DFT results

r²SCAN gives tetragonal TiNi2Al [I4/mmm, no. 139] a unit-cell parameter a of 4.130 angstrom, a cell length c of 5.859 angstrom, a density of 6.388 g/cm³, a mean NN distance of 2.531 angstrom and an average distance from Ti to its 8 nearest neighbors of 2.532 angstrom. When TiNi2Al (DO3, Fm-3m) is measured, the density is 6.38 g/cm³.
r²SCAN gives Ga4PAs2Sb [P-4m2] a unit-cell parameter a of 4.054 angstrom, a cell length c of 11.45 angstrom, a density of 5.133 g/cm³ and a mean NN distance of 2.460 angstrom.
rev-vdW-DF2 predicts that rhombohedral WS2 (at 1.5 GPa) has a unit-cell parameter a of 3.163 angstrom, a cell length c of 18.11 angstrom, a density of 7.874 g/cm³, a mean NN distance of 2.412 angstrom, a shortest W nearest-neighbour distance of 2.412 angstrom and a first-shell W bond distance (max.) of 2.413 angstrom. When WS2 (3R, R3m) at ambient pressure is measured, a = 3.16, c = 18.45 Å and the density is 7.73 g/cm³.
r²SCAN gives rhombohedral Hg4Zn3Se2Te5 [R3m, no. 160] a unit-cell parameter a of 4.421 angstrom, a cell length c of 76.27 angstrom, a density of 6.924 g/cm³, a mean NN distance of 2.657 angstrom, a shortest Te nearest-neighbour distance of 2.637 angstrom and a first-shell Te bond distance (max.) of 2.831 angstrom.
r²SCAN predicts that rhombohedral Rb3BiF6 [R3, no. 146] has a unit-cell parameter a of 6.829 angstrom, a cell length c of 16.31 angstrom, a density of 4.381 g/cm³, a mean NN distance of 2.417 angstrom and an average distance from Rb to its 6 nearest neighbors of 2.816 angstrom.
GGA-PBEsol gives tetragonal GaAl3N4 [I-42m, no. 121] a unit-cell parameter a of 4.407 angstrom, a cell length c of 8.812 angstrom, a density of 4.011 g/cm³ and a mean NN distance of 1.900 angstrom.
r²SCAN gives monoclinic SrBiF5 [C2/c, no. 15] a unit-cell parameter a of 4.364 angstrom, a b-axis lattice constant of 16.03 angstrom, a cell length c of 5.781 angstrom, a density of 6.438 g/cm³, a mean NN distance of 2.379 angstrom and a β (conventional cell) of 92.68 °.
GGA-PBEsol gives monoclinic HgN2 [C2/m, no. 12] a unit-cell parameter a of 3.387 angstrom, a b-axis lattice constant of 5.699 angstrom, a density of 5.260 g/cm³, a mean NN distance of 1.847 angstrom and a β (conventional cell) of 93.46 °.
r²SCAN gives ZrPtNi4 [F-43m] (at 5 GPa) a unit-cell parameter a of 6.677 angstrom, a density of 11.63 g/cm³, a mean NN distance of 2.485 angstrom, a shortest Pt nearest-neighbour distance of 2.766 angstrom, a first-shell Pt bond distance (max.) of 2.891 angstrom and a (V − V_0)/V_0 of -2.130 %.
r²SCAN predicts that rhombohedral NbAgCo3Ni [R3m, no. 160] (-0.75% biaxial strain in the (0001) plane) has a unit-cell parameter a of 4.665 angstrom, a cell length c of 12.06 angstrom, a density of 9.562 g/cm³, a mean NN distance of 2.472 angstrom, a shortest Ni nearest-neighbour distance of 2.411 angstrom and a first-shell Ni bond distance (max.) of 2.427 angstrom.
r²SCAN gives orthorhombic ScSbO4 [Cmmm, no. 65] (-1.6% uniaxial strain along [010]) a unit-cell parameter a of 6.605 angstrom, a b-axis lattice constant of 6.777 angstrom, a cell length c of 3.153 angstrom, a density of 5.429 g/cm³, a mean NN distance of 1.994 angstrom and a shortest Sb nearest-neighbour distance of 1.945 angstrom.
r²SCAN predicts that CrCo2In [I4/mmm] has a unit-cell parameter a of 4.201 angstrom, a cell length c of 5.938 angstrom, a density of 9.021 g/cm³, a mean NN distance of 2.572 angstrom and an average distance from In to its 8 nearest neighbors of 2.572 angstrom.
r²SCAN gives VIr2Zn [P4/mmm] (+1% biaxial strain in the (001) plane) a unit-cell parameter a of 2.854 angstrom, a cell length c of 6.761 angstrom, a density of 15.10 g/cm³, a mean NN distance of 2.616 angstrom, a shortest Ir nearest-neighbour distance of 2.599 angstrom and a first-shell Ir bond distance (max.) of 2.854 angstrom.
HSE predicts that CsSnSb [P3m1] has a unit-cell parameter a of 4.514 angstrom, a cell length c of 7.068 angstrom, a density of 4.971 g/cm³, a mean NN distance of 3.226 angstrom and an average distance from Sn to its 3 nearest neighbors of 2.937 angstrom.
r²SCAN+rVV10 gives orthorhombic GeFBr [Pmn2_1, no. 31] a unit-cell parameter a of 3.871 angstrom, a b-axis lattice constant of 7.889 angstrom, a cell length c of 4.234 angstrom, a density of 4.406 g/cm³, a mean NN distance of 2.116 angstrom and an average distance from Br to its 2 nearest neighbors of 2.658 angstrom.
r²SCAN predicts that orthorhombic PtSi [Pnma] has a unit-cell parameter a of 5.618 angstrom, a b-axis lattice constant of 3.611 angstrom, a cell length c of 5.943 angstrom, a density of 12.29 g/cm³, a mean NN distance of 2.416 angstrom and a shortest Si nearest-neighbour distance of 2.416 angstrom. In experiments on PtSi (Pnma), a = 5.93 Å (oP8, on the paper's own axes) and the density is 12.47 g/cm³ (orthorhombic).
r²SCAN predicts that rhombohedral CaNi4O8 [R-3m, no. 166] (+1.5% biaxial strain in the (0001) plane) has a unit-cell parameter a of 5.742 angstrom, a cell length c of 16.52 angstrom, a density of 4.253 g/cm³, a mean NN distance of 1.930 angstrom, a shortest Ca nearest-neighbour distance of 2.368 angstrom and a first-shell Ca bond distance (max.) of 2.368 angstrom.
r²SCAN predicts that orthorhombic CaAg4P2 [Cmmm, no. 65] (-1.6% biaxial strain in the (001) plane) has a unit-cell parameter a of 4.071 angstrom, a b-axis lattice constant of 14.84 angstrom, a cell length c of 4.190 angstrom, a density of 6.999 g/cm³, a mean NN distance of 2.563 angstrom and a shortest Ag nearest-neighbour distance of 2.570 angstrom.
r²SCAN predicts that monoclinic CuAgB2S2Se2 [C2, no. 5] (-0.8% biaxial strain in the (010) plane) has a unit-cell parameter a of 7.514 angstrom, a b-axis lattice constant of 9.252 angstrom, a cell length c of 5.184 angstrom, a density of 5.241 g/cm³, a mean NN distance of 2.095 angstrom and a shortest B nearest-neighbour distance of 1.933 angstrom.
r²SCAN+D3(BJ) gives triclinic As4S3O [P1, no. 1] (+1.5% biaxial strain in the (001) plane) a unit-cell parameter a of 5.581 angstrom, a b-axis lattice constant of 5.603 angstrom, a cell length c of 6.508 angstrom, a density of 3.754 g/cm³, a mean NN distance of 2.117 angstrom and a shortest S nearest-neighbour distance of 2.262 angstrom.
HSE gives monoclinic Sr5MgS6 [C2/m, no. 12] (-2.4% uniaxial strain along [010]) a unit-cell parameter a of 7.281 angstrom, a b-axis lattice constant of 12.25 angstrom, a cell length c of 7.270 angstrom, a density of 3.550 g/cm³, a mean NN distance of 2.855 angstrom and a shortest Mg nearest-neighbour distance of 2.787 angstrom.
r²SCAN+D3(BJ) predicts that trigonal HfZrSnSe6 [P312, no. 149] has a unit-cell parameter a of 6.576 angstrom, a cell length c of 6.254 angstrom, a density of 6.113 g/cm³ and a mean NN distance of 2.683 angstrom.
r²SCAN gives orthorhombic LiGaSeS [I2_12_12_1, no. 24] (+1.5% biaxial strain in the (001) plane) a unit-cell parameter a of 5.742 angstrom, a b-axis lattice constant of 5.874 angstrom, a cell length c of 10.35 angstrom, a density of 3.573 g/cm³, a mean NN distance of 2.368 angstrom and a first-shell S bond distance (max.) of 2.474 angstrom.
r²SCAN gives monoclinic CdZn2SSe2 [Cm, no. 8] (+1% uniaxial strain along [100]) a unit-cell parameter a of 13.57 angstrom, a b-axis lattice constant of 4.015 angstrom, a cell length c of 5.727 angstrom, a density of 5.093 g/cm³, a mean NN distance of 2.421 angstrom and a shortest Cd nearest-neighbour distance of 2.552 angstrom.